We ran MACE-MPA-0 (machine-learned potential) on InSb₂O₄Br in P4/mmm, No. 123 and found that its compression modulus is 70 GPa.
When NaTaSe2 in P-6m2 is calculated with LDA, the ΔEf is -0.97 eV per atom.
We ran HSE06 on V₃In in Pm-3n, No. 223 (at 6 GPa) and found that its density of states within about 0.2 eV of the Fermi energy is 1.298 states/eV per atom.
We ran r²SCAN+rVV10+SOC on Ca₂RuZn₆ in P-3m1, No. 164 and found that its ΔEf is -0.21 eV per atom.
When Ti₃Mo₂Co in P4/mmm, No. 123 is calculated with PET-OMat-S (machine-learned potential), the volume is 14.9 Å3/atom.
We ran PBEsol+D3(BJ)+SOC on cesium hydrosulfide (CsHS) in P2₁/m, No. 11 and found that its computed electronic band gap is 3.00 eV.
We ran HSE06 on Rb₄HCl₂Br in P2/m, No. 10 (+1% uniaxial strain along [100], other dimensions held) and found that its computed lowest direct band-gap energy E_dir is 4.648 eV, its E_strained − E_unstrained is 0.250 meV per atom and its axial stress under uniaxial loading (tensile positive) is 0.216 GPa.
We ran PBEsol on Hg₂InAlF₄ in P1, No. 1 and found that its lowest ω_opt(Γ) (< 0 if imaginary) is 13.95 cm^-1.